Au (100)/ScPtSb (100) interface; r2SCAN+rVV10; minimum atom–atom distance between film and substrate 2.72 Å; interfacial dipole energy 1.15 eV